| Crystal | Space group | System | Theory | Remark | Result |
|---|---|---|---|---|---|
| the gas-phase dissociative electron attachment e⁻ + LaMe2(OH) → LaMe(OH) + CH3⁻ | - | - | r2SCAN-D4//ωB97X-D3(BJ) | not checked against measurements | minimum energy thermochemically required for the reaction at 0 K 2.51 eV |
| V_O near the SiO2/GaN(1-100) interface | - | interface 2, depth 3.5 Å into a-SiO2, 2 silicon neighbors | r²SCAN | one site in one model; a metastable level in HSE06; the same calculation in HSE06 missed its lab check | (+2/+1) charge transition level above the VBM of GaN 1.94 eV; (+1/0) charge transition level above the VBM of GaN 0.99 eV |
| reaction ScCp3* → Sc(cyclo[CCHCHCHCH])Cp2* + H* on Al/Sc-terminated Al3Sc(111) | - | - | RPBE//rev-vdW-DF2 | a lower path, on which other bonds change too, may exist | activation energy from the adsorbed reactant 1.16 eV; transition-state energy relative to the gas-phase reactant 0.93 eV |
| monoclinic hafnium oxide | No. 14 | vacancy–Mg complex (VO–MgHf), charge +1, spin 1/2, on the O site with 3 Hf at a mean 2.08 Å, about C1 symmetry, nucleus: Hf with 7 O at 2.04 to 2.28 Å, 2.28 Å from the atom with the most spin | HSE | this charge is never the stable one; the isotropic part lacks core polarization | ¹⁷⁷Hf isotropic hyperfine parameter a_iso -15.7 MHz; b(¹⁷⁷Hf) in A∥ = a + 2b -0.23 MHz |
| orthorhombic Hf0.5Zr0.5O2(100) on amorphous Al2O3 | - | O atom (bonded to 3 Al at 1.73 to 1.95 Å; 4.5 Å into the amorphous Al2O3 from the interface) in a stack | r2SCAN ΔSCF on HSE06 geometries | atoms' shifts narrowly missed their lab check; one small model of the interface; the alloy is an ordered stand-in; includes this model's interface dipole | O 1s BE shift (vs. mean line inside orthorhombic Hf0.5Zr0.5O2) 0.84 eV |
| fourth transition state in the aqueous cleavage of the Ge-O bond of Ge(OH)3-OSiH3 (a cluster model of SiGe's oxide) by water | - | 3 further explicit waters, in pure water, associative path; at this point: Ge-O breaks | ωB97M-V/SMD//B3LYP-D4 | - | Wiberg index of the scissile Ge–O bond to the leaving group 0.16; intrinsic atomic orbital partial charge on the central germanium atom 1.76 e; IAO atomic charge on the departing O atom -0.88 e |
| interstitially incorporated O2 molecule in amorphous indium-gallium oxide (In:Ga molar ratio of 1:1) | - | mean across sites adjacent to voids | HSE | a learned potential made the glass; not checked against measurements, and a related check on crystals missed | (0/2-) transition level below the conduction band 0.58 eV; (0/-) acceptor level below the conduction band 0.67 eV; (-/2-) double acceptor level below the conduction band 0.47 eV |
| iron | No. 229 | cleavage along a (110) plane doped with Sb at Fe sites, Sb areal density 4.55 nm⁻², i.e. 1 per 4 in-plane primitive cells, uncharged cell, interlayer spacing 1.97 Å at the cut | GGA-PBEsol | - | tensile stress across the cleavage plane when rigidly opened by 2.2 Å 5.40 GPa |
| free pair of neutral magnesium and nickel atoms | - | lowest-energy state found, with respect to the isolated atoms | scalar-relativistic CCSD(T) | not checked against measurements | interaction potential at an internuclear distance of 1 Å 51.60 eV; interaction potential at an internuclear distance of 1.1 Å 31.83 eV; interaction potential at an internuclear distance of 1.3 Å 12.63 eV; interaction potential at an internuclear distance of 1.4 Å 8.121 eV; interaction potential at an internuclear distance of 1.5 Å 5.217 eV; interaction potential at an internuclear distance of 1.6 Å 3.294 eV |
| the aqueous conversion of [MgCl(H2O)5]⁺ (octahedral, singlet) to [MgCl(H2O)4]⁺ (trigonal bipyramidal, singlet) | - | balanced by liquid water | LC-ωPBE-D3(BJ)/SMD//B3LYP-D4 with no outer waters | not checked against measurements | standard Gibbs free energy change at 25 °C 10.6 kJ/mol |
| 0.25 ML O(fcc)/Ir(111)-(2×2) | - | surface Ir atom (bonded to H, O and 9 Ir; 1.2 Å below the adsorbate-free surface's top heavy atom) beside reacted B2H6 (split into B2H4 (on Ir and O) and 2 × H (on Ir)), adsorbed at a surface density of 0.98 × 10¹⁴ per cm² | r2SCAN ΔSCF on r2SCAN+rVV10 geometries | its lab check passed, but had no case like this; other products may be lower | Ir 4f7/2 core-level binding energy relative to EF (calibrated against one experimental peak) 60.63 eV; XPS chemical shift of Ir 4f7/2 from the substrate component -0.17 eV; Ir 4f7/2 initial-state shift vs. the substrate line -0.23 eV; ΔBE_final(Ir 4f7/2) vs. substrate peak 0.06 eV |
| transition state of the gas-phase protolysis Al(CH3CH(CH3)O)(CH3)2 + HCl → Al(CH3CH(CH3)O)(CH3)Cl + CH4 | - | on the singlet potential energy surface | ωB97X-D3(BJ) | - | magnitude of ν_imag 639 cm^-1; Hirshfeld charge of the first reactant fragment -0.04 e |
| C dangling bond on a top-layer C_Si antisite back-bonded to three C atoms near the polar-face SiO2/4H-SiC interface (model 4) | - | 0.9 Å into the 4H-SiC from interface 1, the Si face, (0001), of 4H-SiC against SiO2, total charge 0, reaction: C• + H2 → C-H + H | RPBE + transition-state theory with a kT/h prefactor | one path at one site in one model; the same calculation in HSE06 missed its lab check | log10 of the ZPE-corrected forward rate constant in s⁻¹ at 125 °C 6.6; log10 of the ZPE-corrected forward rate constant in s⁻¹ at 400 °C 9.4 |
| the reaction HCl* → Cl* + H* on Si-terminated tetragonal MoSi2(112) precovered with 4.8 Si per nm² | - | 1.24 nm² cell | RPBE//rev-vdW-DF2 | not checked against measurements; an adsorbed state may be short-lived | reaction energy E_rxn, non-interacting separate adsorbates -1.62 eV |
| anatase-type TiO2 containing 2 interstitial H and 1 Ti-site Be for every 16 formula units | - | space group P1, lowest-energy configuration sampled, fully relaxed at zero pressure, a ≤ b in the parent anatase frame, single domain, strain held fixed, 0 K | DFT-LDA | the same calculation in r2SCAN+rVV10 missed its lab check | dielectric constant along b between fields of ±1 MV/cm 52.3; electric-field-induced polarisation at 1 MV/cm along the stiffer of +b and −b 4.43 μC cm⁻²; energy-storage density W at E = 1 MV/cm (E ∥ b, stiffer polarity) 2.19 J/cm³; field-induced polarization at 1 MV/cm along b in the softer sense 4.66 μC cm⁻²; energy storage density at 1 MV/cm along b, in the softer direction 2.34 J/cm³ |
| gas-phase reaction WBr6 + SiH4 → WHBr5 + SiH3Br | - | - | ωB97M-V//PBE0-D3(BJ) | not checked against measurements | enthalpy of reaction at 298 K -42.4 kJ/mol; Gibbs free energy change of the reaction at 298 K and 1 bar -59 kJ/mol; Gibbs free energy change of the reaction at 500 K and 1 bar -71 kJ/mol; Gibbs free energy change of the reaction at 700 K and 1 bar -83 kJ/mol |